Compound  Symmetry  Case  Functional  Remark  Result
MgAl2GeN4  I-42m  -  PBEsol on HSE06 bands with spin–orbit coupling  doubtful  hole mobility at 300 K (mean over directions) 16.42 cm²/(V s); hole mobility at 300 K (in the basal plane) 16.32 cm²/(V s); hole mobility at 300 K (along c) 16.63 cm²/(V s); hole mobility at 300 K (in the strained plane, on average) 16.47 cm²/(V s); hole mobility at 300 K (normal to the strained plane) 16.32 cm²/(V s)
ZnScGaSe<sub>3</sub>Te  #1  -  DFT (PBEsol)  -  static dielectric constant 11.5
CdZn2Te3  Cc  -  hybrid DFT (HSE06)  -  calculated band gap 1.96 eV
VRuPtAu  #47  -  PET-OMat-S (machine-learned potential)  without LO-TO splitting  highest zone-center phonon frequency 204 cm-1
CuGa2AsSe2  I-4m2  -  PET-MAD-S 1.6 (machine-learned potential)  -  shear modulus (Hill average) 31.85 GPa; Young's modulus (Hill average) 81.80 GPa; elastic constant C11 112.6 GPa; elastic constant C12 26.57 GPa; elastic constant C13 49.38 GPa; elastic constant C33 92.24 GPa
ε1-Cu<sub>3</sub>Ge  #59  +2% biaxial strain in the (010) plane  SCAN  -  calculated band gap 0.00 eV
NbMoCu<sub>6</sub>  #123  -  MACE-MPA-0 (machine-learned potential)  -  volume 13.3 Å³/atom
Ba<sub>2</sub>HfS<sub>2</sub>Se<sub>2</sub>  #139  -  DFT (PBEsol)  -  volume 27.8 Å³/atom
YSF  #62  -  DD-r2SCANH  -  calculated smallest direct gap 4.810 eV
As2Se5  Fdd2  -  hybrid DFT (HSE06)  -  calculated band gap 2.75 eV
Zr<sub>2</sub>N  #58  -  DFT (PBEsol)  -  electron-phonon coupling constant λ 0.364; electrons' mean free path at 300 K 7.141 nm
CsTlI2  R3m  -  r2SCAN+SOC  -  mean electron effective mass 0.47 m_e
SrCaNCl  #160  -  DFT (PBEsol)  -  mean electron effective mass 0.55 m_e
KClF6  R-3  -  RS-DDH  -  calculated smallest direct gap 6.344 eV
RbGaF<sub>4</sub>  #123  -  DFT (PBEsol)  doubtful: two programs disagree under PBEsol  volume 15.9 Å³/atom
WRuIr<sub>2</sub>  #123  -  PET-OMat-S (machine-learned potential)  without LO-TO splitting  highest zone-center phonon frequency 187 cm-1